Relaxed structures from a DFT study of interstitial N at the coincidence interface of C54 TiSi2(001) with N-terminated TiN(111)

They can include metastable forms and reference structures, such as a clean host or a free molecule. Learned potentials proposed many of the starting structures, and made any amorphous part.

A periodic cell (N77Si80Ti97), relaxed in r2SCAN with the first 59 atoms held:
254
Lattice="11.873 4.1324 0 2.3153 12.3972 0 0.3063 0.0938 21.0042" pbc="T T T"
Ti 1.578 0.713 17.341
Ti 7.681 5.336 17.333
Ti 9.275 7.725 17.336
Ti 6.421 7.929 17.324
Ti 3.5 8.15 17.324
Ti 5.175 10.5 17.3
Ti 6.746 12.921 17.267
Ti 6.043 2.951 17.36
Ti 3.167 3.127 17.389
Ti 10.599 5.1 17.385
Ti 4.798 5.538 17.368
Ti 1.856 5.755 17.435
Ti 12.162 7.48 17.368
Ti 10.864 10.109 17.398
Ti 7.993 10.312 17.367
Ti 2.295 10.737 17.427
Ti 12.488 12.507 17.434
Ti 9.603 12.75 17.401
Ti 11.27 15.127 17.386
N 4.554 2.164 18.408
N 10.671 6.753 18.432
N 7.794 7.007 18.414
N 2.052 7.411 18.446
N 1.678 2.338 18.463
N 6.182 4.607 18.523
N 6.521 9.55 18.486
N 5.36 12.186 18.52
N 9.073 4.479 18.644
N 9.327 9.389 18.632
N 3.772 9.729 18.599
N 10.901 11.841 18.568
N 8.017 12.063 18.587
N 9.78 14.42 18.577
N 14.333 16.489 18.624
N 12.162 9.112 18.674
N 12.675 14.261 18.685
N 3.288 4.793 19.037
N 4.884 7.175 19.005
Ti 4.228 11.303 19.947
Si 6.691 12.444 19.869
Si 4.202 8.616 19.964
Ti 9.151 11.1 19.983
Si 9.044 5.598 20.117
Ti 6.818 7.095 20.14
Ti 11.35 15.359 20.13
Si 1.913 1.937 20.195
Ti 4.386 2.995 20.168
Si 6.701 4.378 20.225
Si 4.327 5.831 20.167
Ti 11.506 7.205 20.189
Si 9.211 8.439 20.199
Si 6.61 9.917 20.213
Si 9.079 14.273 20.209
Si 11.72 4.642 20.271
Ti 1.909 7.104 20.342
Si 11.635 9.757 20.302
Si 11.436 12.152 20.262
Si 13.279 13.705 20.264
Si 2.072 4.324 20.4
Ti 7.587 9.045 1.246
Ti 2.789 9.051 1.191
Si 7.554 11.799 1.211
Ti 5.237 13.232 1.165
Ti 9.975 4.931 1.287
Ti 5.226 4.97 1.293
Si 5.192 7.694 1.295
Si 9.976 10.419 1.346
Si 5.201 10.554 1.265
Si 2.752 11.76 1.269
Ti 9.931 13.181 1.27
Si 12.336 14.652 1.347
Si 0.549 2.249 1.402
Si 5.272 2.236 1.395
Si 7.548 3.525 1.37
Si 2.885 3.572 1.39
Si 2.924 6.315 1.36
Si 7.684 6.34 1.362
Si 9.939 7.639 1.384
Ti 12.394 9.08 1.45
Si 12.274 11.756 1.514
Ti 0.492 0.783 3.44
Si 2.903 2.176 3.424
Si 5.279 6.356 3.442
Si 2.799 7.689 3.429
Ti 5.217 9.09 3.389
Si 2.874 10.457 3.407
Si 7.642 10.469 3.351
Si 5.15 11.845 3.358
Ti 7.567 13.18 3.444
Si 5.173 3.545 3.499
Si 9.91 3.55 3.486
Ti 2.859 4.949 3.496
Ti 7.596 4.931 3.508
Si 10.022 6.331 3.48
Si 7.603 7.654 3.453
Si 12.322 7.652 3.502
Ti 10.009 9.047 3.501
Si 9.974 11.776 3.486
Ti 12.33 13.227 3.522
Si 9.956 14.594 3.5
Si 12.407 10.478 3.585
Si 6.458 8.411 5.51
Si 3.999 9.757 5.526
Si 8.758 9.796 5.52
Ti 6.429 11.188 5.456
Si 4.031 12.512 5.532
Si 3.974 1.481 5.562
Ti 1.648 2.868 5.58
Si 8.799 4.231 5.641
Si 11.117 5.435 5.553
Si 1.685 5.573 5.645
Si 6.309 5.558 5.627
Ti 4.078 7.069 5.579
Si 1.817 8.475 5.611
Si 11.263 8.451 5.641
Si 8.816 12.54 5.588
Ti 13.494 15.213 5.596
Ti 6.351 2.86 5.709
Si 4.016 4.283 5.683
Ti 8.822 6.971 5.664
Si 11.089 13.842 5.685
Ti 11.18 11.072 5.758
Si 10.97 6.843 7.474
Si 6.323 9.814 7.523
Si 2.255 1.444 7.58
Si 8.386 8.541 7.577
Ti 4.019 11.161 7.632
Si 2.244 4.054 7.732
Si 11.242 4.116 7.725
Ti 6.351 7.026 7.696
Ti 8.744 11.063 7.707
Si 13.133 11.354 7.659
Si 4.615 2.894 7.801
Si 3.617 6.1 7.824
Si 4.307 8.594 7.843
Si 6.388 12.222 7.835
Si 10.998 12.533 7.834
Si 8.811 13.763 7.823
Ti 11.106 15.248 7.827
Si 6.57 4.417 7.893
Si 8.706 5.521 7.856
Si 13.441 14.008 7.897
Si 11.385 9.568 8.044
N 1.663 1.67 9.193
Si 8.115 7.062 9.542
Si 9.539 9.343 9.499
Si 3.288 9.799 9.568
Ti 1.876 5.747 9.845
Si 5.757 8.195 9.842
Si 7.375 10.873 9.821
Ti 10.479 5.106 9.948
Ti 12.207 7.449 9.87
Si 3.881 12.453 9.934
Ti 6.08 2.913 10.017
Ti 3.146 2.983 10
Ti 4.934 5.515 9.975
Ti 12.527 12.595 9.974
Ti 9.648 12.651 10.005
Si 11.312 15.155 10.274
N 6.537 9.559 10.766
N 3.331 4.828 11.021
N 11.999 4.21 11.053
N 10.737 6.74 11.092
N 4.995 7.228 11.109
N 1.985 7.419 11.087
N 12.336 9.123 11.123
N 8.083 11.912 11.099
N 4.573 2.212 11.153
N 9.113 4.297 11.2
N 6.209 4.574 11.162
N 7.849 6.983 11.236
N 9.427 9.368 11.219
N 11.02 11.813 11.151
N 5.135 12.242 11.191
N 12.544 14.214 11.208
N 9.83 14.394 11.156
N 1.699 2.526 11.342
N 3.599 9.799 11.263
Ti 9.256 6.038 12.334
Ti 3.36 6.523 12.261
Ti 10.856 8.403 12.287
Ti 12.332 10.819 12.3
Ti 6.561 11.314 12.331
Ti 8.207 13.648 12.335
Ti 3.079 1.488 12.367
Ti 7.53 3.689 12.404
Ti 4.659 3.918 12.405
Ti 1.877 4.171 12.386
Ti 12.127 5.852 12.392
Ti 6.341 6.22 12.377
Ti 7.932 8.653 12.359
Ti 4.984 8.866 12.393
Ti 2.101 9.043 12.356
Ti 9.548 11.037 12.375
Ti 3.716 11.473 12.417
Ti 11.088 13.427 12.481
Ti 12.831 15.806 12.456
N 6.055 2.929 13.621
N 10.593 5.106 13.624
N 7.711 5.318 13.629
N 4.787 5.559 13.61
N 1.91 5.794 13.629
N 12.19 7.526 13.63
N 9.305 7.714 13.594
N 6.412 7.928 13.585
N 3.512 8.138 13.604
N 10.899 10.091 13.628
N 8.002 10.318 13.574
N 5.132 10.529 13.599
N 12.5 12.477 13.643
N 9.608 12.708 13.642
N 6.743 12.932 13.614
N 1.567 0.76 13.655
N 3.181 3.166 13.657
N 2.259 10.72 13.663
N 11.272 15.112 13.673
Ti 7.769 6.98 14.837
Ti 4.92 7.193 14.834
Ti 9.398 9.387 14.848
Ti 6.516 9.584 14.847
Ti 8.139 11.959 14.826
Ti 5.24 12.186 14.837
Ti 4.566 2.229 14.863
Ti 1.675 2.447 14.889
Ti 11.928 4.159 14.92
Ti 9.075 4.381 14.878
Ti 6.181 4.592 14.916
Ti 3.312 4.836 14.91
Ti 10.662 6.766 14.877
Ti 2.031 7.403 14.916
Ti 12.279 9.172 14.885
Ti 3.634 9.823 14.863
Ti 11.018 11.772 14.933
Ti 12.653 14.157 14.913
Ti 9.77 14.384 14.888
N 3.06 1.489 16.082
N 7.574 3.647 16.123
N 4.668 3.881 16.13
N 1.798 4.107 16.14
N 12.066 5.825 16.116
N 9.182 6.047 16.119
N 6.272 6.253 16.113
N 10.784 8.459 16.11
N 7.891 8.652 16.078
N 5.022 8.845 16.073
N 9.499 11.053 16.144
N 6.642 11.248 16.052
N 3.767 11.459 16.128
N 8.26 13.667 16.084
N 3.404 6.475 16.151
N 2.136 9.078 16.154
N 12.396 10.831 16.168
N 11.13 13.449 16.158
N 12.77 15.819 16.154

A periodic cell (N77Si80Ti97), relaxed in r2SCAN with the first 59 atoms held:
254
Lattice="11.873 4.1324 0 2.3153 12.3972 0 0.3063 0.0938 21.0042" pbc="T T T"
Ti 1.578 0.713 17.341
Ti 7.681 5.336 17.333
Ti 9.275 7.725 17.336
Ti 6.421 7.929 17.324
Ti 3.5 8.15 17.324
Ti 5.175 10.5 17.3
Ti 6.746 12.921 17.267
Ti 6.043 2.951 17.36
Ti 3.167 3.127 17.389
Ti 10.599 5.1 17.385
Ti 4.798 5.538 17.368
Ti 1.856 5.755 17.435
Ti 12.162 7.48 17.368
Ti 10.864 10.109 17.398
Ti 7.993 10.312 17.367
Ti 2.295 10.737 17.427
Ti 12.488 12.507 17.434
Ti 9.603 12.75 17.401
Ti 11.27 15.127 17.386
N 4.554 2.164 18.408
N 10.671 6.753 18.432
N 7.794 7.007 18.414
N 2.052 7.411 18.446
N 1.678 2.338 18.463
N 6.182 4.607 18.523
N 6.521 9.55 18.486
N 5.36 12.186 18.52
N 9.073 4.479 18.644
N 9.327 9.389 18.632
N 3.772 9.729 18.599
N 10.901 11.841 18.568
N 8.017 12.063 18.587
N 9.78 14.42 18.577
N 14.333 16.489 18.624
N 12.162 9.112 18.674
N 12.675 14.261 18.685
N 3.288 4.793 19.037
N 4.884 7.175 19.005
Ti 4.228 11.303 19.947
Si 6.691 12.444 19.869
Si 4.202 8.616 19.964
Ti 9.151 11.1 19.983
Si 9.044 5.598 20.117
Ti 6.818 7.095 20.14
Ti 11.35 15.359 20.13
Si 1.913 1.937 20.195
Ti 4.386 2.995 20.168
Si 6.701 4.378 20.225
Si 4.327 5.831 20.167
Ti 11.506 7.205 20.189
Si 9.211 8.439 20.199
Si 6.61 9.917 20.213
Si 9.079 14.273 20.209
Si 11.72 4.642 20.271
Ti 1.909 7.104 20.342
Si 11.635 9.757 20.302
Si 11.436 12.152 20.262
Si 13.279 13.705 20.264
Si 2.072 4.324 20.4
Ti 2.796 9.057 1.2
Si 7.558 11.791 1.207
Ti 5.242 13.229 1.166
Ti 9.978 4.935 1.287
Ti 5.233 4.979 1.299
Si 5.195 7.703 1.302
Ti 7.59 9.053 1.256
Si 5.212 10.561 1.278
Si 2.757 11.767 1.28
Ti 9.935 13.184 1.269
Si 12.35 14.659 1.347
Si 0.548 2.244 1.412
Si 5.27 2.248 1.388
Si 7.556 3.533 1.368
Si 2.894 3.591 1.387
Si 2.929 6.324 1.369
Si 7.689 6.35 1.365
Si 9.945 7.649 1.387
Si 9.982 10.423 1.351
Ti 12.4 9.082 1.453
Si 12.277 11.757 1.519
Si 2.888 2.181 3.388
Si 2.81 7.693 3.443
Ti 5.225 9.099 3.406
Si 2.899 10.472 3.423
Si 7.635 10.488 3.38
Si 5.158 11.848 3.396
Ti 7.593 13.18 3.41
Ti 0.517 0.788 3.469
Si 5.195 3.553 3.504
Si 9.927 3.555 3.49
Ti 2.868 4.947 3.514
Ti 7.607 4.938 3.507
Si 10.033 6.338 3.48
Si 5.286 6.371 3.453
Si 7.603 7.664 3.462
Si 12.336 7.66 3.51
Ti 10.01 9.054 3.51
Si 9.978 11.778 3.492
Ti 12.345 13.231 3.526
Si 9.975 14.597 3.488
Si 12.416 10.482 3.589
Si 3.973 1.507 5.427
Si 11.114 5.457 5.548
Si 6.459 8.425 5.53
Si 4.018 9.778 5.547
Si 8.76 9.81 5.538
Ti 6.431 11.238 5.542
Ti 1.657 2.882 5.591
Si 8.816 4.249 5.642
Si 6.329 5.576 5.627
Ti 4.077 7.061 5.606
Si 1.822 8.484 5.621
Si 11.273 8.451 5.635
Si 4.124 12.624 5.64
Si 8.802 12.562 5.597
Ti 13.516 15.235 5.605
Ti 6.387 2.868 5.686
Si 4.056 4.263 5.703
Si 1.714 5.582 5.672
Ti 8.836 6.985 5.666
Si 11.102 13.848 5.682
Ti 11.194 11.067 5.772
Si 10.95 6.834 7.511
Si 8.437 8.533 7.599
Si 6.349 9.789 7.561
Si 11.175 4.119 7.721
Ti 6.373 7.038 7.701
Ti 8.707 11.088 7.713
Ti 3.974 11.184 7.675
Si 13.112 11.384 7.679
Si 4.637 2.922 7.751
Si 1.944 4.09 7.833
Si 3.576 6.084 7.833
Si 4.308 8.572 7.847
Si 10.98 12.537 7.834
Si 8.854 13.815 7.805
Ti 11.097 15.26 7.83
Si 1.784 1.543 7.906
Si 6.609 4.44 7.891
Si 8.718 5.535 7.854
Si 13.406 14.001 7.886
Si 11.391 9.557 8.026
Si 6.314 12.264 8.042
N 3.55 1.602 8.334
Si 8.12 7.06 9.549
Si 9.544 9.418 9.502
Si 3.25 9.723 9.573
Si 7.318 10.904 9.826
Ti 10.482 5.126 9.933
Ti 1.872 5.785 9.857
Ti 12.136 7.546 9.894
Si 5.769 8.193 9.853
Si 3.874 12.225 9.943
Ti 3.16 3.002 9.959
Ti 6.133 2.952 10.019
Ti 4.932 5.514 9.959
Ti 9.627 12.647 9.999
Ti 12.516 12.606 9.98
Si 11.318 15.165 10.275
N 6.527 9.558 10.79
N 12.013 4.198 11.024
N 3.326 4.83 11.004
N 4.588 2.225 11.124
N 1.676 2.471 11.15
N 10.715 6.751 11.101
N 4.992 7.225 11.111
N 1.978 7.429 11.102
N 12.32 9.145 11.129
N 8.081 11.91 11.117
N 9.116 4.301 11.205
N 6.211 4.585 11.165
N 7.847 6.986 11.24
N 9.422 9.373 11.221
N 11.01 11.816 11.153
N 5.127 12.211 11.18
N 12.54 14.218 11.213
N 9.831 14.396 11.161
N 3.59 9.79 11.271
Ti 3.071 1.493 12.306
Ti 9.258 6.035 12.334
Ti 3.354 6.514 12.268
Ti 10.837 8.407 12.309
Ti 12.327 10.815 12.303
Ti 6.562 11.309 12.345
Ti 8.194 13.657 12.321
Ti 7.529 3.69 12.411
Ti 4.649 3.92 12.391
Ti 1.861 4.14 12.356
Ti 12.134 5.849 12.351
Ti 6.335 6.219 12.374
Ti 7.927 8.656 12.358
Ti 4.982 8.866 12.395
Ti 2.098 9.043 12.37
Ti 9.542 11.043 12.375
Ti 3.712 11.469 12.442
Ti 11.081 13.429 12.481
Ti 12.827 15.807 12.458
N 1.567 0.763 13.637
N 6.049 2.933 13.616
N 3.172 3.154 13.626
N 10.598 5.106 13.616
N 7.71 5.32 13.632
N 4.783 5.557 13.606
N 1.907 5.779 13.613
N 12.195 7.515 13.607
N 9.301 7.713 13.597
N 6.41 7.928 13.588
N 3.507 8.132 13.607
N 10.896 10.091 13.633
N 8.001 10.318 13.581
N 5.129 10.525 13.608
N 12.494 12.477 13.647
N 9.601 12.712 13.641
N 6.733 12.936 13.599
N 2.253 10.719 13.671
N 11.272 15.114 13.675
Ti 4.558 2.226 14.847
Ti 7.769 6.982 14.841
Ti 4.916 7.189 14.835
Ti 8.138 11.961 14.828
Ti 5.237 12.189 14.834
Ti 1.674 2.44 14.874
Ti 11.925 4.158 14.918
Ti 9.075 4.38 14.88
Ti 6.177 4.592 14.916
Ti 3.306 4.827 14.894
Ti 10.67 6.764 14.868
Ti 2.028 7.397 14.914
Ti 12.285 9.164 14.877
Ti 9.397 9.387 14.856
Ti 6.512 9.585 14.851
Ti 3.631 9.819 14.865
Ti 11.016 11.768 14.935
Ti 12.65 14.156 14.918
Ti 9.766 14.384 14.889
N 3.058 1.49 16.078
N 7.573 3.648 16.122
N 4.665 3.88 16.126
N 1.797 4.102 16.133
N 12.067 5.823 16.114
N 9.185 6.047 16.117
N 6.271 6.253 16.112
N 3.402 6.468 16.146
N 10.786 8.457 16.108
N 7.89 8.652 16.079
N 5.02 8.843 16.075
N 9.497 11.055 16.145
N 6.64 11.251 16.051
N 3.767 11.459 16.127
N 8.256 13.668 16.081
N 2.133 9.073 16.153
N 12.395 10.826 16.166
N 11.128 13.448 16.158
N 12.769 15.82 16.155

A periodic cell (N77Si80Ti97), relaxed in r2SCAN with the first 59 atoms held:
254
Lattice="11.873 4.1324 0 2.3153 12.3972 0 0.3063 0.0938 21.0042" pbc="T T T"
Ti 1.578 0.713 17.341
Ti 7.681 5.336 17.333
Ti 9.275 7.725 17.336
Ti 6.421 7.929 17.324
Ti 3.5 8.15 17.324
Ti 5.175 10.5 17.3
Ti 6.746 12.921 17.267
Ti 6.043 2.951 17.36
Ti 3.167 3.127 17.389
Ti 10.599 5.1 17.385
Ti 4.798 5.538 17.368
Ti 1.856 5.755 17.435
Ti 12.162 7.48 17.368
Ti 10.864 10.109 17.398
Ti 7.993 10.312 17.367
Ti 2.295 10.737 17.427
Ti 12.488 12.507 17.434
Ti 9.603 12.75 17.401
Ti 11.27 15.127 17.386
N 4.554 2.164 18.408
N 10.671 6.753 18.432
N 7.794 7.007 18.414
N 2.052 7.411 18.446
N 1.678 2.338 18.463
N 6.182 4.607 18.523
N 6.521 9.55 18.486
N 5.36 12.186 18.52
N 9.073 4.479 18.644
N 9.327 9.389 18.632
N 3.772 9.729 18.599
N 10.901 11.841 18.568
N 8.017 12.063 18.587
N 9.78 14.42 18.577
N 14.333 16.489 18.624
N 12.162 9.112 18.674
N 12.675 14.261 18.685
N 3.288 4.793 19.037
N 4.884 7.175 19.005
Ti 4.228 11.303 19.947
Si 6.691 12.444 19.869
Si 4.202 8.616 19.964
Ti 9.151 11.1 19.983
Si 9.044 5.598 20.117
Ti 6.818 7.095 20.14
Ti 11.35 15.359 20.13
Si 1.913 1.937 20.195
Ti 4.386 2.995 20.168
Si 6.701 4.378 20.225
Si 4.327 5.831 20.167
Ti 11.506 7.205 20.189
Si 9.211 8.439 20.199
Si 6.61 9.917 20.213
Si 9.079 14.273 20.209
Si 11.72 4.642 20.271
Ti 1.909 7.104 20.342
Si 11.635 9.757 20.302
Si 11.436 12.152 20.262
Si 13.279 13.705 20.264
Si 2.072 4.324 20.4
Ti 2.799 9.066 1.199
Ti 7.593 9.071 1.249
Si 7.562 11.83 1.222
Ti 5.248 13.258 1.178
Ti 5.236 4.996 1.304
Ti 9.984 4.954 1.283
Si 5.199 7.713 1.296
Si 9.981 10.444 1.342
Si 5.218 10.585 1.266
Si 2.769 11.784 1.268
Ti 9.948 13.208 1.27
Si 12.351 14.682 1.331
Si 0.562 2.272 1.407
Si 5.281 2.255 1.399
Si 2.892 3.594 1.403
Si 7.556 3.557 1.368
Si 2.933 6.329 1.362
Si 7.688 6.363 1.366
Si 9.946 7.659 1.382
Ti 12.402 9.097 1.454
Si 12.287 11.767 1.503
Ti 0.511 0.811 3.436
Si 2.923 2.207 3.45
Si 2.821 7.703 3.439
Ti 5.239 9.119 3.382
Si 2.896 10.493 3.401
Si 7.646 10.504 3.361
Si 5.163 11.869 3.371
Si 5.198 3.571 3.497
Si 9.932 3.574 3.482
Ti 2.855 4.976 3.52
Ti 7.615 4.961 3.514
Si 5.28 6.401 3.472
Si 10.021 6.353 3.474
Si 7.602 7.687 3.456
Si 12.31 7.679 3.528
Ti 10.001 9.08 3.488
Si 9.969 11.81 3.485
Ti 7.574 13.222 3.472
Ti 12.326 13.261 3.483
Si 9.981 14.634 3.485
Si 12.404 10.51 3.574
Si 6.467 8.448 5.521
Si 1.823 8.613 5.517
Si 4.053 9.806 5.498
Si 8.778 9.834 5.54
Ti 6.442 11.234 5.481
Si 4.092 12.599 5.549
Ti 1.661 2.884 5.603
Si 8.866 4.283 5.64
Si 1.583 5.511 5.648
Si 6.353 5.617 5.63
Si 11.185 5.559 5.551
Si 11.23 8.533 5.631
Si 8.837 12.593 5.602
Ti 13.557 15.306 5.596
Si 4.008 1.529 5.652
Ti 6.424 2.923 5.694
Si 4.068 4.321 5.658
Ti 8.833 7.026 5.67
Ti 4.039 7.092 5.664
Ti 11.193 11.138 5.731
Si 11.129 13.905 5.654
Si 1.781 7.23 7.439
Si 10.942 7.002 7.491
Si 6.347 9.844 7.536
Si 8.432 8.574 7.619
Ti 4.023 11.167 7.617
Si 11.251 4.267 7.66
Ti 6.373 7.067 7.71
Ti 8.714 11.117 7.715
Si 2.161 1.58 7.797
Si 4.638 3.043 7.754
Si 3.812 5.723 7.783
Si 11.04 12.639 7.777
Si 8.825 13.809 7.821
Si 13.465 14.046 7.842
Ti 11.174 15.303 7.835
Si 1.739 4.001 7.879
Si 6.64 4.446 7.894
Si 8.751 5.567 7.855
Si 4.33 8.602 7.855
Si 6.335 12.297 7.866
Si 11.464 10.3 8.32
N 0.865 0.616 8.666
Si 9.623 9.364 9.496
Si 8.106 7.034 9.554
Si 3.235 9.691 9.595
Ti 1.887 5.801 9.823
Si 7.384 10.883 9.826
Ti 3.199 3.09 9.939
Si 5.779 8.205 9.858
Ti 12.583 12.548 9.888
Ti 6.112 2.913 10.004
Ti 10.526 5.111 9.953
Ti 4.993 5.543 9.99
Ti 12.116 7.569 9.957
Si 3.751 12.056 10.043
Ti 9.671 12.632 9.991
Si 11.339 15.144 10.285
N 6.546 9.564 10.776
N 3.347 4.838 11.009
N 4.577 2.21 11.098
N 1.669 2.461 11.09
N 10.706 6.731 11.114
N 5.005 7.239 11.121
N 2.005 7.416 11.093
N 12.332 9.136 11.123
N 8.09 11.916 11.104
N 9.837 14.386 11.148
N 14.268 16.507 11.144
N 9.129 4.283 11.21
N 6.227 4.569 11.166
N 7.855 6.974 11.244
N 9.41 9.376 11.217
N 11.022 11.818 11.176
N 5.088 12.194 11.152
N 12.539 14.184 11.217
N 3.605 9.788 11.302
Ti 3.061 1.484 12.264
Ti 12.144 5.846 12.347
Ti 9.261 6.015 12.337
Ti 3.361 6.5 12.261
Ti 10.827 8.399 12.325
Ti 12.335 10.802 12.296
Ti 6.559 11.307 12.329
Ti 8.192 13.648 12.319
Ti 7.53 3.677 12.409
Ti 4.666 3.906 12.391
Ti 1.875 4.126 12.351
Ti 6.343 6.213 12.393
Ti 7.932 8.647 12.358
Ti 4.984 8.852 12.41
Ti 2.087 9.027 12.353
Ti 9.538 11.026 12.374
Ti 3.721 11.443 12.518
Ti 11.086 13.416 12.477
Ti 12.822 15.789 12.483
N 1.571 0.762 13.642
N 6.052 2.922 13.615
N 3.174 3.144 13.613
N 10.602 5.098 13.623
N 7.713 5.309 13.636
N 4.785 5.548 13.607
N 1.91 5.77 13.606
N 12.199 7.508 13.604
N 9.302 7.706 13.6
N 6.413 7.92 13.597
N 3.509 8.123 13.608
N 10.9 10.088 13.63
N 8.002 10.314 13.574
N 5.143 10.515 13.621
N 12.496 12.468 13.646
N 9.601 12.704 13.635
N 6.728 12.931 13.587
N 2.248 10.7 13.686
N 11.264 15.099 13.682
Ti 4.552 2.217 14.83
Ti 7.773 6.976 14.841
Ti 4.919 7.181 14.845
Ti 6.515 9.584 14.847
Ti 8.14 11.957 14.827
Ti 5.243 12.188 14.838
Ti 1.674 2.434 14.87
Ti 11.922 4.153 14.928
Ti 9.072 4.37 14.887
Ti 6.176 4.584 14.915
Ti 3.305 4.823 14.889
Ti 10.669 6.759 14.87
Ti 2.029 7.39 14.913
Ti 12.286 9.159 14.877
Ti 9.401 9.386 14.857
Ti 3.633 9.812 14.881
Ti 11.015 11.764 14.931
Ti 12.65 14.148 14.925
Ti 9.76 14.381 14.889
N 3.058 1.489 16.076
N 7.57 3.645 16.126
N 4.664 3.875 16.122
N 1.797 4.098 16.131
N 12.068 5.822 16.115
N 9.186 6.044 16.119
N 6.274 6.248 16.113
N 3.402 6.464 16.147
N 10.786 8.454 16.108
N 7.892 8.649 16.079
N 5.025 8.838 16.079
N 9.497 11.054 16.145
N 6.641 11.247 16.053
N 3.769 11.459 16.131
N 8.252 13.666 16.079
N 2.133 9.067 16.157
N 12.394 10.823 16.165
N 11.124 13.444 16.159
N 12.768 15.816 16.16
